DFT results

Formula & Symmetry & System & Functional & Remark & Result \\
\hline
CrAu6In & P4/mmm, tetragonal & Au_In^0 center, 32-site supercell & DFT (PBEsol) & not the ground state & mean density of states in a window of roughly ±0.4 eV centred on EF 0.411 states/eV per atom; DOS spin polarization near EF 1.57 %; net μ_spin per cell 16.28 Bohr magnetons; maximum site-projected spin moment 3.714 Bohr magnetons \\
V8AlGe2 & C2/m, monoclinic & - & WC & - & mean density of states in a window of roughly ±0.4 eV centred on EF 0.839 states/eV per atom \\
Ag7Cu3 & R-3m, rhombohedral & V_Cu^0 center (6-fold site), 40-site supercell & SOGGA & - & mean density of states in a window of roughly ±0.4 eV centred on EF 0.285 states/eV per atom \\
Ni2In3 & P-3m1, trigonal & - & WC & - & mean density of states in a window of roughly ±0.4 eV centred on EF 0.349 states/eV per atom \\
Pt5S4Se5Te & P3m1, trigonal & Se_S^0 center (site 2 of 4), 45-site supercell & r2SCAN meta-GGA & - & mean density of states in a window of roughly ±0.4 eV centred on EF 0.233 states/eV per atom \\
Ru2TaVO8 & Imm2, orthorhombic & - & TASK & - & mean density of states in a window of roughly ±0.4 eV centred on EF 0.401 states/eV per atom \\
ScHf3N4 & Pm-3m, cubic & V_N^0 center (next to 6 Hf), 32-site supercell & r2SCAN meta-GGA & - & mean density of states in a window of roughly ±0.4 eV centred on EF 0.277 states/eV per atom \\
Ga6AlAsSb6 & R3m, rhombohedral & V_Sb^0 center (site 1 of 6), 42-site supercell & WC & - & mean density of states in a window of roughly ±0.4 eV centred on EF 0.170 states/eV per atom \\
Ti3Mo13 & Amm2, orthorhombic & V_Mo^0 center (site 1 of 7), 32-site supercell & MS1 & - & mean density of states in a window of roughly ±0.4 eV centred on EF 0.725 states/eV per atom \\
La3ZrSb5 & P6_3/mcm, hexagonal & V_Sb^0 center (7-fold site), 36-site supercell & HSE06 hybrid DFT & - & mean density of states in a window of roughly ±0.4 eV centred on EF 0.239 states/eV per atom \\
Ti3IrO & Cmcm, orthorhombic & - & EV93 & - & mean density of states in a window of roughly ±0.4 eV centred on EF 0.673 states/eV per atom \\
NbW3S5Te3 & P3m1, trigonal & W_Te^0 center (site 1 of 3), 36-site supercell & HSE06 hybrid DFT & - & mean density of states in a window of roughly ±0.4 eV centred on EF 0.314 states/eV per atom \\